- GeSb2Se2Te2 (space group R3m, #160), neutral tellurium vacancy (next to 3 Sb), 28-atom supercell, elemental reference states: r²SCAN (remark: doubtful: it includes the strain energy of another functional's geometry) defect formation energy 1.51 eV
- TiTa3Nb2C3 (space group Cm), neutral C vacancy (next to 1 Nb and 5 Ta), 27-atom cell, from the pure elements: r²SCAN defect formation energy 3.07 eV
- AlCu (space group P-6m2, #187), neutral aluminum vacancy, Cu-rich limit, 36-atom supercell: GGA-PBE defect formation energy 0.20 eV
- HfO8Si3 (space group C2/m, #12), neutral oxygen vacancy (site 3 of 3), 24-atom supercell, elemental reference states: GGA-PBEsol (remark: doubtful) defect formation energy 6.13 eV
- barium manganese arsenide (space group I4/mmm, #139), neutral manganese vacancy, 25-atom supercell, elemental reference states: PET-OMat-S (machine-learned potential) defect formation energy 0.75 eV
- As3In6PSb2 (space group P3m1, #156), neutral arsenic-on-indium antisite defect (site 1 of 6), 36-atom supercell, elemental reference states: GGA-PBE defect formation energy 0.33 eV
- C54 TiSi2 (space group Fddd), neutral Ti vacancy, 36-atom cell, Ti-rich: GGA-PBEsol defect formation energy 4.09 eV
- AlN4Sc3 (space group I4/mmm, #139), neutral nitrogen vacancy (next to 1 Al and 5 Sc), 32-atom supercell, elemental reference states: r²SCAN defect formation energy 4.20 eV